Computed values

* monoclinic P21/c ZrO2 doped with 12.5% Ti on the cation sites, on a (001) polar-phase template at 0% epitaxial strain, in its own energetically favored orientation, one Zr28Ti4O64 quasirandom configuration: DFT (r2SCAN) (remark: not checked against measurements) mean static dielectric constant at fixed strain 23.3, out-of-plane static permittivity at fixed strain, long axis along the film normal and twofold axis in plane 18.3, ⟨ε_∞⟩ 5.11, smallest principal component of the clamped static dielectric tensor 17.7, second-largest principal static permittivity at constant strain 25.5, maximum principal static dielectric constant, strain-clamped 26.7
* C in #227, C primary knock-on atom (PKA), single 42.8 eV recoil along [-1 -0.32 -0.49] in a 184-atom cell at 0 K, 4-fold C coordination, launched 54° from the vector to a bonded neighbour, initial line of flight passing 0.4 Å from the C atom 2.9 Å ahead: r2SCAN molecular dynamics excess potential energy over the defect-free crystal at t = 2.15 fs 5.37 eV, excess potential energy over the defect-free crystal at t = 3.47 fs 10.36 eV, excess potential energy over the defect-free crystal at t = 4.88 fs 14.40 eV, excess potential energy over the defect-free crystal at t = 7.48 fs 21.15 eV, excess potential energy over the defect-free crystal at t = 11.21 fs 26.69 eV, excess potential energy over the defect-free crystal at t = 15.86 fs 26.33 eV
* reaction cyclo[CCHCHCHCH]* → cyclo[CCCHCHCH]* + H* on Si-terminated ZrSi2(021) (axes c < a < b): RPBE//rev-vdW-DF2 (remark: not checked against measurements) ΔE of reaction with adsorbates at infinite separation -0.27 eV
* an extra Fe atom in amorphous SiO2, charge 0, mean over cells' lowest sites: DFT (r2SCAN) (remark: this method missed its lab check; a learned potential made the glass) distance from Fe to its nearest neighbor 1.80 Å
* CHCHCHC on the Si-terminated C49-TiSi2(021) surface (a < c < b): rev-vdW-DF2 q_ads (Bader) -2.67 e, adsorption-induced work function change at a coverage of one adsorbate per 1.36 nm² -0.39 eV, highest harmonic vibrational frequency of the adsorbate 3091 cm⁻¹
* wz-AlN with a cation-site In concentration of 33.3%, (0001) film, -3% biaxial strain, Al32In16N48 SQS cell, homogeneous polarization switching via the h-BN-like structure: HSE06 on r2SCAN+rVV10 geometries theoretical E_gap (at the transition state) 2.30 eV
* a-InGaZnO (In:Ga:Zn = 1:4:1), H atom (of a hydroxyl; nearest O at 0.989 and 1.71 Å; its O has Ga at 2.01 Å (which has 5 O), Ga at 2.12 Å (6 O), In at 2.26 Å (5 O)) at interstitial H (charge +1; as a hydroxyl; nearest metals Ga at 2.4 Å, Ga at 2.5 Å, Ga at 2.6 Å, Ga at 2.6 Å and In at 2.7 Å): HSE06 on r2SCAN geometries (remark: such values missed their lab check, which had only other elements; a learned potential made the glass) nuclear quadrupole coupling constant C_Q of ²H 0.220 MHz, electric-field-gradient (EFG) asymmetry η 0.06
* gas-phase dissociative electron attachment e⁻ + ZnPh2 → ZnPh⁻ + Ph: ωB97M-V//ωB97X-D3(BJ) (remark: not checked against measurements) thermodynamic threshold energy at 0 K 2.40 eV
* H_i in amorphous InGaZnO4 with a low mass density of 5.53 g/cm³, averaged over O sites with 1 In + 3 Zn neighbours: DFT (r2SCAN) (remark: a learned potential made the glass; not checked against measurements) energy offset from the mean O site, q = +1 0.05 eV
* α-quartz SiO2, complex formed by a Hf atom occupying a Si lattice site and a C atom occupying a Si lattice site, charge 0, atom: Hf with 4 O at 1.92 to 1.96 Å, part of the defect: r2SCAN ΔSCF (remark: such values missed their lab check, which had only other elements; the frozen core may make Hf's shifts 10 to 20% too large) Hf 4f core-level shift with respect to Hf_Si in the 0 charge state 0.22 eV, initial-state term of ΔE_B(Hf 4f) (reference: Hf on the Si site, defect charge 0) 0.27 eV, Hf 4f XPS shift due to final-state effects (referenced to hafnium substituting for silicon in the 0 charge state) -0.05 eV
* acetic acid adsorbed on bare hexagonal La2O3(0001), molecular adsorbate, areal density 0.83 nm⁻²: r2SCAN+rVV10 in VASP (remark: at best metastable, as a reacted form is lower in r2SCAN+rVV10) adsorption energy (negative if bound) -1.06 eV
* 2H-MoS2 in #194, complex formed by a S vacancy and a C atom occupying a S lattice site, 2H polytype, at the measured lattice, charge 0, atom: C with 3 Mo at 1.96 Å, part of the defect: PBEsol ΔSCF on r2SCAN geometries (remark: such values missed their lab check) C 1s core-level shift with respect to C_S in the -2 charge state 1.62 eV
* gaseous Ta(SH)2, name: bis(sulfanyl)tantalum: binary-encounter-Bethe (BEB) theory on Hartree-Fock orbitals with an ωB97M-V threshold (remark: not checked against measurements; Hartree-Fock's electronic state may differ from DFT's; a ground state's spin is unsure) 8 eV total electron ionisation (EI) cross-section 0.0622 Å², 10 eV total electron ionisation (EI) cross-section 0.539 Å², 12 eV total electron ionisation (EI) cross-section 1.57 Å², 15 eV total electron ionisation (EI) cross-section 3.71 Å², 20 eV total electron ionisation (EI) cross-section 7.07 Å², 30 eV total electron ionisation (EI) cross-section 10.8 Å²
* Si-terminated TiSi(210) slab with SiCl2CH3 adsorbed (bulk axes b < c < a): rev-vdW-DF2 minimum bond length from adsorbed-species silicon to surface titanium 2.50 Å, minimum bond length from adsorbed-species chlorine to surface titanium 2.52 Å, C–H bond length in the adsorbate 1.10 Å, C–Si bond length in the adsorbate 1.89 Å, maximum Si-Cl bond length within the adsorbate 2.29 Å
* F⁻-mediated splitting of SiF3-SnH3 (SiGeSn model cluster) at its Si–Sn bond under aqueous conditions, extra explicit waters: 3, etchant: 1 M, mechanism: associative, path: alternative to the lowest found: LC-ωPBE-D3(BJ)/SMD//B3LYP-D4 (remark: this method missed its lab check; rough, as a constrained structure stands in for a saddle) free energy of activation ΔG_act (25 °C, max. rise from reactants or any prior minimum) 44.6 kJ mol⁻¹
* 3C-SiC, interstitial N atom, 3C polytype, charge 0, spin 1/2, about C2v symmetry, nucleus: C with 4 Si at 1.85 to 1.89 Å, 2.79 Å from the atom with the most spin, mean of 4 alike: r2SCAN on HSE06 geometries (remark: in a test radical the isotropic part was over 25% off the all-electron value) carbon-13 contact hyperfine coupling 17.6 MHz, axial component b of the carbon-13 hyperfine tensor (A∥ = a + 2b) 2.78 MHz